Simulation summary

BiCuSr [P6_3/mmc], (11-20) face, film thickness 9.2 Å by r2SCAN -> electron affinity 3.1 eV
GdLa2O3 [P-3m1], (10-10) surface, 6.1 Å film by HSEsol -> work function Φ 3.1 eV
RhMoTi3 [Cmcm], (001) face, film thickness 4.4 Å by HSE12s -> DOS within ~0.2 eV of EF 0.681 states/eV per atom
AgScFr2Cl6 [Fm-3m], (110) face, film thickness 11.0 Å by r2SCAN -> VBM depth below vacuum 6.8 eV
NiCo2Ta [R-3m] by PBEsol -> volume per atom 12 Å^3/atom
Mg7CdGe4O16 [Cmm2], close pair by HSE06 -> minimum distance between the two cadmium atoms 2.938 Å
Sn6Cu5Au [R-3] by r2SCAN -> a 7.244 Å, cell length c 15.31 Å
ordered PtSnMo0.5W0.5S6 [C2] by PET-OMat-S (machine-learned potential) (remark: doubtful: it includes the strain energy of another functional's geometry) -> mixing energy relative to PtSnMoS6 and PtSnWS6 in the P312 structure -0.932 meV/atom
NiTiHf2 [P4/mmm], hafnium-site niobium (Nb_Hf), sublattice concentration 1/16 by r2SCAN (remark: doubtful: the cells may differ in a second way, such as a distortion that only some of them made, so their differences needn't come from the stated change) -> substitution energy 0.2 eV
TaZrBa2O6 [Fm-3m] by HSE06 -> DOS within ~0.4 eV of EF 0.171 states/eV per atom, polycrystalline shear modulus in the Voigt-Reuss-Hill approximation 93.45 GPa, polycrystalline Young's modulus (Hill) 238.8 GPa, elastic constant C11 344.7 GPa, elastic constant C12 95.96 GPa, elastic constant C44 77.08 GPa
TiMnSb [P4/nmm] by GAM -> heat of formation 0.0 eV per atom
α-Ga4GeO8 [C2/m], S substituting for O (next to 2 Ga and 1 Ge), 6.25% S by LDA -> calculated widest gap in the density of states around EF 1.500 eV, calculated energy separation between the highest filled and lowest empty states 1.500 eV
AuAg4, (110) film, about 9 Å thick ({210} on the underlying cubic axes), with In for the outermost Ag by HSEsol -> work function Φ 4.3 eV
ordered BaMg1.5Zn0.5 [R-3m] by vdW-DF2 -> DOS within ~0.4 eV of EF 0.937 states/eV per atom
ZnNi8Si2 [Immm], (001) face, film thickness 15.8 Å by r2SCAN -> surface energy σ 2.5 J/m2
epsilon1-Cu3Ge [Pmmn], (100) face, film thickness 10.4 Å by r2SCAN+D3(BJ) (remark: doubtful: it includes the strain energy of another functional's geometry) -> surface energy σ 1.5 J/m2